Calculated properties

transition-state theory on rev-vdW-DF2//r2SCAN+rVV10 run on bare W(110), reaction Mo(CO)6 → Mo(CO)5* + CO* at a full inhibitor layer of ethanethiol (bound by EtSH → C2H5S* + ½ H2; 6.1 per nm²), less one molecule per cell,, 1.48 nm² cell, gas at 10 Pa (remark: not checked against measurements; from a constrained structure, not a true saddle; other bonds change too; the inhibitors move aside, over an unknown barrier; the top may be a constrained point on the way into the layer; with estimated vibrations) finished: log10 of the net rate per site in s⁻¹ at 150 °C, for this reaction in the absence of competing ones = -2.2, log10 of the net rate per site in s⁻¹ at 250 °C, for this reaction in the absence of competing ones = -1.9, log10 of the net rate per site in s⁻¹ at 350 °C, for this reaction in the absence of competing ones = -1.8
transition-state theory on r2SCAN+rVV10 run on clean (111) surface of copper, reaction HfCl4 → HfCl3* + Cl* at a full inhibitor layer of benzotriazole (bound by benzotriazole → C6H4N3* + ½ H2; 4.7 per nm²), less one molecule per cell,, cell footprint 1.48 nm², gas pressure set to 10 Pa (remark: not checked against measurements; the inhibitors move aside, over an unknown barrier; the product can fall back, so it assumes a further step that takes 1 s; with estimated vibrations) finished: log10 of the net rate per site in s⁻¹ at 150 °C, for this reaction in the absence of competing ones = -13.8, log10 of the net rate per site in s⁻¹ at 250 °C, for this reaction in the absence of competing ones = -11.0, log10 of the net rate per site in s⁻¹ at 350 °C, for this reaction in the absence of competing ones = -9.6
transition-state theory on HSE06-D3(BJ)//r2SCAN+rVV10 run on methylated amorphous SiO2 as a model for SiOCH, with 2.8 Si–CH3 nm⁻² and 1.4 OH nm⁻², reaction [C4H12NSi]* + RuCpEt(CO)2 → [C4H12NSi]Ru(C5H5)Et(CO)* + CO (RuCpEt(CO)2 = dicarbonyl(cyclopentadienyl)(ethyl)ruthenium) at a full inhibitor layer of bis(dimethylamino)dimethylsilane (bound by SiMe2(NMe2)2 + H* → SiC4H12N* + C2H7N; 0.7 per nm²), cell footprint 1.45 nm², gas pressure set to 10 Pa (remark: not checked against measurements; from a constrained structure, not a true saddle; one patch of a glass that a learned potential made; the slab may have a lower form; with estimated vibrations) finished: log10 of the net rate per site in s⁻¹ at 150 °C, for this reaction in the absence of competing ones = -25.1, log10 of the net rate per site in s⁻¹ at 250 °C, for this reaction in the absence of competing ones = -20.6, log10 of the net rate per site in s⁻¹ at 350 °C, for this reaction in the absence of competing ones = -17.6
transition-state theory on r2SCAN+rVV10 run on a-Si3N4 surface bearing 4.3 NH2 groups and 4.3 NH groups per nm², reaction N-H* + Ru(EtCp)(dmpd) → N-Ru(EtCp)* + Hdmpd (Ru(EtCp)(dmpd) = (2,4-dimethylpentadienyl)(ethylcyclopentadienyl)ruthenium) at a full inhibitor layer of acetic acid (bound by AcOH + NH2* → C2H3O2* + NH3; 4.3 per nm²), cell footprint 1.16 nm², gas pressure set to 10 Pa (remark: not checked against measurements; from a constrained structure, not a true saddle; its edge-sharing tetrahedra may be unusually reactive; one patch of a glass that a learned potential made; the slab has a lower form; with estimated vibrations) finished: log10 of the net rate per site in s⁻¹ at 150 °C, for this reaction in the absence of competing ones = -24.9, log10 of the net rate per site in s⁻¹ at 250 °C, for this reaction in the absence of competing ones = -20.3, log10 of the net rate per site in s⁻¹ at 350 °C, for this reaction in the absence of competing ones = -17.2
transition-state theory on rev-vdW-DF2//r2SCAN+rVV10 run on amorphous Al2O3 with 7.2 OH per nm², reaction C6H6O3P* + H* → C6H6 + HO3P* at a full inhibitor layer of phenylphosphonic acid (bound by PhPO3H2 + OH* → PC6H6O3* + H2O; 3.6 per nm²), 1.11 nm² cell (remark: r2SCAN+rVV10 missed its lab check on layers' densities and losses; a higher saddle may lie on the way; one patch of a glass that a learned potential made; the loss may only thin the layer; the slab has a lower form) finished: log10 of the net rate per site in s⁻¹ at 150 °C, for this reaction in the absence of competing ones = -16.3, log10 of the net rate per site in s⁻¹ at 250 °C, for this reaction in the absence of competing ones = -10.7, log10 of the net rate per site in s⁻¹ at 350 °C, for this reaction in the absence of competing ones = -6.9, log10 of the net rate per site in s⁻¹ at 450 °C, for this reaction in the absence of competing ones = -4.1
transition-state theory on ωB97M-V//r2SCAN+rVV10 run on amorphous HfO2 surface bearing 6.7 OH groups per nm², reaction OH* + Hthd → thd* + H2O (Hthd = 2,2,6,6-tetramethyl-3,5-heptanedione (enol)), cell footprint 2.39 nm², gas pressure set to 10 Pa (remark: r2SCAN+rVV10 missed its lab check on sticking probabilities; no saddle was found; one patch of a glass that a learned potential made; other bonds change too; with estimated vibrations) finished: log10 of the net rate per site in s⁻¹ at 150 °C, for this reaction in the absence of competing ones = 4.0, log10 of the net rate per site in s⁻¹ at 250 °C, for this reaction in the absence of competing ones = 4.2, log10 of the net rate per site in s⁻¹ at 350 °C, for this reaction in the absence of competing ones = 4.2, log10 of the net rate per site in s⁻¹ at 450 °C, for this reaction in the absence of competing ones = 4.2
transition-state theory on r2SCAN+rVV10 run on Ru(0001) surface with a full monolayer of hydrogen adsorbed at fcc sites, reaction MoO2Cl2 → MoO2Cl* + Cl*, cell footprint 1.01 nm², gas pressure set to 10 Pa (remark: this method missed its lab check on sticking probabilities; a lower path may exist; another reaction may be faster; the product can fall back, so it assumes a further step that takes 1 s) finished: log10 of the net rate per site in s⁻¹ at 150 °C, for this reaction in the absence of competing ones = -9.4, log10 of the net rate per site in s⁻¹ at 250 °C, for this reaction in the absence of competing ones = -10.1, log10 of the net rate per site in s⁻¹ at 350 °C, for this reaction in the absence of competing ones = -10.6, log10 of the net rate per site in s⁻¹ at 450 °C, for this reaction in the absence of competing ones = -10.9
transition-state theory on optB88-vdW//r2SCAN+rVV10 run on TiN(111), with a full layer of O in the places of the next N, and H on one O in three, reaction O-H* + Ru(tmm)(CO)3 → O-Ru(CO)3(tmm·H)* (Ru(tmm)(CO)3 = tricarbonyl(trimethylenemethane)ruthenium), 0.93 nm² cell, gas at 10 Pa (remark: r2SCAN+rVV10 missed its lab check on sticking probabilities; a structure isn't fully relaxed; the product can fall back, so it assumes a further step that takes 1 s; the saddle may be that of another motion) finished: log10 of the net rate per site in s⁻¹ at 150 °C, for this reaction in the absence of competing ones = -8.4, log10 of the net rate per site in s⁻¹ at 250 °C, for this reaction in the absence of competing ones = -7.1, log10 of the net rate per site in s⁻¹ at 350 °C, for this reaction in the absence of competing ones = -7.7, log10 of the net rate per site in s⁻¹ at 450 °C, for this reaction in the absence of competing ones = -8.5